compound  functional  remark  result
isolated Co adatom on Ru(0001) whose top layer contains Mn at a fraction of 1/4  DFT-PBEsol  not checked against measurements; the added element's arrangement is assumed  minimum activation energy for surface diffusion by hopping 0.370 eV
tantalum adatom on copper (110)  RPBE  the same calculation in r2SCAN+rVV10 missed its lab check on barriers; the adatom is metastable, as it's lower once it enters or rearranges the surface  minimum activation energy for surface diffusion by hopping 0.047 eV; adatom migration barrier for hopping in the second most favorable direction 2.020 eV; activation barrier for atomic exchange between the adatom and the surface layer 0.047 eV